First-principles data

compound, space group, system, functional, remark, result
Cu3AsSe4, "P-43m, No. 215", "substitutional P on the Se site, x_P = 12.5%", DFT (r2SCAN), -, lattice constant a 5.511 Å; ⟨d⟩ from the doped site to its 4 NNs 2.251 Å; change in cell volume per atom -2.467 %
lithium chromium bromide (LiCrBr4), "P2/m, No. 10", -, rVV10, -, CBM effective mass 1.06 m_0
calcium tin telluride (CaSn2Te3), "Immm, No. 71", "(010) surface, film thickness 9.4 Å", DFT (r2SCAN), -, specific surface energy 0.30 J/m²
Y3C, Immm, -, HSE12s, -, density of states within about 0.2 eV of the Fermi energy 0.975 states/eV per atom; mean carrier speed at the Fermi energy 2.155 10⁵ m/s
(11-20) 1T-palladium diselenide surface, -, film thickness 9.4 Å, DFT-LDA, doubtful: it includes the strain energy of another functional's geometry, specific surface energy 0.82 J/m²
BaFe2H6, P6/mmm, "(10-11) surface, 12.3 Å film", hybrid DFT (HSE06), -, net spin moment 0.61 μB/atom
Mg4Pt2InAl intermetallic, "P-6m2, No. 187", "(11-20) surface, film thickness 11.2 Å", hybrid DFT (HSE06), doubtful: it includes the strain energy of another functional's geometry, specific surface energy 1.14 J/m²
Sc8C2TeSeS2, "C2/m, No. 12", -, DFT (PBEsol), -, density of states within about 0.4 eV of the Fermi energy 0.594 states/eV per atom; mixing enthalpy with respect to Imma Sc4CSeS and Imma Sc4CTeS -2.537 meV/atom
Mg4Y5Zn, P4/mmm, "(110) surface, 10.3 Å film", HSE12, -, WF 3.59 eV
Sr5Zn6 intermetallic, "Cmmm, No. 65", "neutral Zn vacancy (site 1 of 3), 33-atom cell, Sr-rich growth conditions", DFT (PBEsol), -, defect formation enthalpy ΔHf 0.30 eV
lead tin telluride (PbSn2Te3), "Immm, No. 71", "neutral Te vacancy (site 1 of 2), 30-atom cell, chemical potentials of the pure elements", hybrid DFT (HSE06), doubtful: it includes the strain energy of another functional's geometry, defect formation enthalpy ΔHf 2.46 eV
Al, P4132, -, r²SCAN+D4, -, density of states within about 0.4 eV of the Fermi energy 0.363 states/eV per atom
IrPTe, Pbca, -, hybrid DFT (HSE06), -, cell volume per atom 18.6 Å³ per atom
Hf4SbAs2P, "P-6m2, No. 187", "substitutional Ga on the Sb site, 1 in every 4 substituted", OFR2, doubtful: it includes the strain energy of another functional's geometry, substitutional energy 0.84 eV
barium palladium telluride (BaPdTe), -, "(110) slab, approximately 11 Å thick, indexed in the ordered unit cell, with Sr on the outermost Ba sites", DFT-LDA, -, valence band maximum below the vacuum level 3.68 eV
Ag3O4, P21/c, "(010) surface, 13.8 Å film", DFT-LDA, -, WF 6.48 eV
(110) BaAgAsTe3 surface, "P21/m, No. 11", film thickness 7.8 Å, TM, doubtful: it includes the strain energy of another functional's geometry, specific surface energy 0.35 J/m²
BaCuBi intermetallic, "I41md, No. 109", "(110) surface, film thickness 6.6 Å", HISS, -, calculated Eg (direct) 1.127 eV
InGa4AsSb4, Cm, "neutral Cu interstitial, 30-atom cell, from the pure elements", N12, doubtful: it includes the strain energy of another functional's geometry, defect formation enthalpy ΔHf 1.03 eV
LiNi2Si, -, "(110) film, about 10 Å thick", rMS-RPBEl, -, WF 3.92 eV
Ag3In intermetallic, "Pmmn, No. 59", "(100) surface, film thickness 9.4 Å", hybrid DFT (HSE06), -, calculated band gap 0.00 eV
NbPtCu4 intermetallic, "F-43m, No. 216", "substitutional Au on the Cu site, 1 in every 16 substituted", hybrid DFT (HSE06), -, density of states within about 0.4 eV of the Fermi energy 0.369 states/eV per atom
(010) ordered PbSe0.5Te0.5 surface, "Pmn21, No. 31", film thickness 12.6 Å, HSEsol, doubtful: the cell's symmetry or starting geometry may have kept it from a lower structure, valence band maximum below the vacuum level 4.76 eV
RuCo5Cu2 intermetallic, "P-6m2, No. 187", -, PET-OMat-S (machine-learned potential), -, elastic modulus C44 64.82 GPa; ν_VRH 0.316
vanadium silicide (V5Si), "Cmmm, No. 65", "(100) surface, film thickness 6.1 Å", MVS, -, WF 5.05 eV
YScAgZn intermetallic, "F-43m, No. 216", "(110) surface, film thickness 4.9 Å", DFT (r2SCAN), -, specific surface energy 1.14 J/m²
Rh2CuAl3, P4/mmm, "(101) surface, 11.2 Å film", OFR2, -, WF 4.07 eV
titanium cobalt phosphide (TiCoP), "Pnma, No. 62", "(001) surface, film thickness 13.5 Å", DFT (PBEsol), -, calculated band gap 0.00 eV
TaNbPd intermetallic, "P4/nmm, No. 129", -, DFT (r2SCAN), -, density of states within about 0.2 eV of the Fermi energy 0.733 states/eV per atom
(110) L10 VPt surface, -, film thickness 13.2 Å, WC, -, WF 4.79 eV
AuAgIn4, P4/mmm, "neutral Au vacancy, 24-atom cell", r²SCAN+SOC, -, density of states within about 0.4 eV of the Fermi energy 0.364 states/eV per atom
thorium ruthenium silicide (ThRuSi3), "I4mm, No. 107", "(100) surface, film thickness 4.2 Å", MS1, -, density of states within about 0.2 eV of the Fermi energy 0.580 states/eV per atom